Computed values

Ia-3 phase of In2O3 with manganese incorporated at 3.12% of its indium sites (9.5×10²⁰ dopants per cm³), neutral dopant in a periodic supercell, site coordinated by 6 O, undoped r2SCAN lattice parameters, site symmetry 2, without SOC
functional: HSE06 on r2SCAN geometries
remark: not checked against measurements; another form is close in energy, and other methods may prefer it
Mn character of the CBM: 0.7 %
difference in conduction band edge energy between spin channels (minority minus majority): 0.008 eV